DFT results

According to HSEsol, RuGa2 (Fddd) has a computed band gap Eg of 0.59 eV. Experimentally, it has a band gap of 0.42 eV.